DFT results

Q: What does HSE06 hybrid DFT give for Ru7Rh2 in P-31m, #162?
A: The density of states within about 0.2 eV of the Fermi level is 0.769 states/eV per atom, the shear modulus (Hill average) is 230.6 GPa, the Young's modulus (Hill average) is 564.5 GPa, the elastic constant C11 is 696.4 GPa, the elastic constant C12 is 187.8 GPa and the elastic constant C13 is 146.7 GPa.

Task: estimate the HSE06 hybrid DFT result for BaSr2CaPd in P4/mmm.
Answer: density of states within about 0.2 eV of the Fermi level 0.731 states/eV per atom

Q: What does HSE12s+SOC give for Ta6O in C2/m, #12 (ε_biax = +2.4% in the (001) plane, all other strains zero)?
A: The density of states within about 0.2 eV of the Fermi level is 0.443 states/eV per atom, the energy relative to the unstrained cell is 29.21 meV/atom and the mean in-plane stress, positive in tension is 11.39 GPa.

Task: estimate the DFT (PBEsol) result for YB2 in Cmcm, #63.
Answer: density of states within about 0.2 eV of the Fermi level 0.446 states/eV per atom, Drude plasma energy (mean over directions) 4.463 eV and resistivity times mean free path, ρλ (mean over directions) 12.77 10⁻¹⁶ Ω m²

Q: What does LDA+U+SOC give for ErMnIr4 in F-43m, #216 (remark: not the ground state)?
A: The density of states within about 0.2 eV of the Fermi level is 0.982 states/eV per atom, the largest spin moment on one atom is 3.893 μB and the largest orbital moment on one atom, in size is 4.952 μB.

Task: estimate the HSEsol result for Ca2Pd3In in R-3m, #166.
Answer: density of states within about 0.2 eV of the Fermi level 0.363 states/eV per atom

Task: estimate the vdW-DF2 result for AuSb in P63/mmc, #194.
Answer: density of states within about 0.2 eV of the Fermi level 0.510 states/eV per atom and mean Fermi velocity 7.588 10⁵ m/s

Task: estimate the HSE12 result for Sc3Ru2Cu in P4/mmm, #123.
Answer: density of states within about 0.2 eV of the Fermi level 0.456 states/eV per atom

Q: What does SCAN give for SrCaAu2 in Amm2?
A: The density of states within about 0.2 eV of the Fermi level is 0.570 states/eV per atom and the mean Fermi velocity is 5.203 10⁵ m/s.

Q: What does r2SCAN meta-GGA give for HfTaNbIr in F-43m, #216?
A: The density of states within about 0.2 eV of the Fermi level is 0.834 states/eV per atom and the mean Fermi velocity is 3.396 10⁵ m/s.

Q: What does OFR2 give for HfNbMo3 in R3m, #160?
A: The density of states within about 0.2 eV of the Fermi level is 0.664 states/eV per atom.

Q: What does HSE06 hybrid DFT give for RhTeS2 in C2/m (+2.4% biaxial strain in the (001) plane, other dimensions held)?
A: The density of states within about 0.2 eV of the Fermi level is 0.268 states/eV per atom and the mean Fermi velocity is 6.674 10⁵ m/s.

Q: What does r2SCAN+SOC give for LaScZn2 in P4/mmm, #123?
A: The density of states within about 0.2 eV of the Fermi level is 0.961 states/eV per atom and the mean Fermi velocity is 2.895 10⁵ m/s.

Task: estimate the rev-vdW-DF2 result for HfNb4 in C2/m, #12.
Answer: density of states within about 0.2 eV of the Fermi level 1.456 states/eV per atom

Q: What does optB88-vdW give for SrMoF6 in I4/m, #87 (+2% [110] uniaxial strain)?
A: The density of states within about 0.2 eV of the Fermi level is 0.891 states/eV per atom, the spin polarisation near the Fermi level is 100 % and the largest spin moment on one atom is 1.710 μB.

Task: estimate the DFT (PBEsol) result for TiMoN in Imma, #74.
Answer: density of states within about 0.2 eV of the Fermi level 0.609 states/eV per atom, shear modulus (Hill average) 112.6 GPa, Young's modulus (Hill average) 290.8 GPa, Drude plasma energy (mean over directions) 3.980 eV, resistivity times mean free path, ρλ (mean over directions) 11.47 10⁻¹⁶ Ω m² and Poisson's ratio (Hill average) 0.291

Task: estimate the DFT (PBEsol) result for MnRh2Ti in Fm-3m (on the lattice of MnRh2Ga).
Answer: density of states within about 0.2 eV of the Fermi level 0.362 states/eV per atom, spin polarisation near the Fermi level -12.69 % and largest spin moment on one atom 3.656 μB

Q: What does OFR2 give for Ti4WIr3 in I4/mmm, #139?
A: The density of states within about 0.2 eV of the Fermi level is 0.545 states/eV per atom.

Task: estimate the HSE12+SOC result for YRu2GeSi in I4mm, #107 (ε_biax = +3% in the (001) plane, all other strains zero) (remark: doubtful: the average over energy may be far from the value at the Fermi level itself, and can even change the other way).
Answer: density of states within about 0.2 eV of the Fermi level 0.326 states/eV per atom

Q: What does DFT (PBEsol) give for In5P2Bi3 in I-4m2, #119?
A: The density of states within about 0.2 eV of the Fermi level is 0.073 states/eV per atom.

Task: estimate the rev-vdW-DF2 result for CuRh2 in P-3m1, #164.
Answer: density of states within about 0.2 eV of the Fermi level 1.179 states/eV per atom and mean Fermi velocity 3.833 10⁵ m/s

Q: What does DFT (PBEsol) give for HgZnPb2Bi4 in I-4 (on the lattice of HgZnSn2Bi4)?
A: The density of states within about 0.2 eV of the Fermi level is 0.221 states/eV per atom.

Task: estimate the r2SCAN+SOC result for MgV4GaC2 in P-6m2, #187.
Answer: density of states within about 0.2 eV of the Fermi level 0.543 states/eV per atom

Task: estimate the HSE06 hybrid DFT result for L10 AuCu in P4/mmm (+1% uniaxial strain along [110]).
Answer: density of states within about 0.2 eV of the Fermi level 0.224 states/eV per atom, mean Fermi velocity 11.47 10⁵ m/s, energy relative to the unstrained cell 0.589 meV/atom and uniaxial stress, positive in tension 1.252 GPa

Task: estimate the rev-vdW-DF2 result for TaSe2 in R-3m, #166 (uniaxial [11-20] strain of -2.25%, laterally clamped).
Answer: density of states within about 0.2 eV of the Fermi level 0.540 states/eV per atom and mean Fermi velocity 5.079 10⁵ m/s

Q: What does DFT (PBEsol) give for Zr3Pt2RuZn3 in P-62m?
A: The density of states within about 0.2 eV of the Fermi level is 0.737 states/eV per atom, the shear modulus (Hill average) is 49.57 GPa, the Young's modulus (Hill average) is 134.8 GPa, the elastic constant C11 is 249.6 GPa, the elastic constant C12 is 143.4 GPa and the elastic constant C13 is 137.4 GPa.

Q: What does DFT (PBEsol) give for Hf3TaN in Pm-3m, #221?
A: The density of states within about 0.2 eV of the Fermi level is 0.549 states/eV per atom, the shear modulus (Hill average) is 105.3 GPa, the Young's modulus (Hill average) is 264.9 GPa, the elastic constant C11 is 302.2 GPa, the elastic constant C12 is 122.0 GPa and the elastic constant C44 is 116.9 GPa.

Task: estimate the DFT (PBEsol) result for 1T-PdSe2 in P-3m1 (+2% uniaxial strain along [0001], other dimensions held).
Answer: density of states within about 0.2 eV of the Fermi level 0.416 states/eV per atom, mean Fermi velocity 5.716 10⁵ m/s, energy relative to the unstrained cell 1.793 meV/atom and uniaxial stress, positive in tension 1.499 GPa

Task: estimate the HISS result for D022 VPd3.
Answer: density of states within about 0.2 eV of the Fermi level 0.270 states/eV per atom, spin polarisation near the Fermi level -32.91 % and largest spin moment on one atom 2.444 μB

Q: What does r2SCAN meta-GGA give for TiMn2Ga in Fm-3m (+2.4% biaxial strain in the (001) plane, other dimensions held) (remark: doubtful)?
A: The density of states within about 0.2 eV of the Fermi level is 0.702 states/eV per atom, the mean Fermi velocity is 4.177 10⁵ m/s, the spin polarisation near the Fermi level is -32.42 %, the largest spin moment on one atom is 3.429 μB, the energy relative to the unstrained cell is 9.704 meV/atom and the mean in-plane stress, positive in tension is 4.269 GPa.

Q: What does rSCAN give for HfAgGe in P-6m2?
A: The density of states within about 0.2 eV of the Fermi level is 0.528 states/eV per atom.

Q: What does DFT (PBEsol) give for GeSiC in P3m1, #156 (at 6 GPa)?
A: The density of states within about 0.2 eV of the Fermi level is 0.225 states/eV per atom.